Computed values

ordered CuTe0.5S0.5 (space group #115) by r2SCAN+rVV10 => total magnetic moment per atom 0.00 μB per atom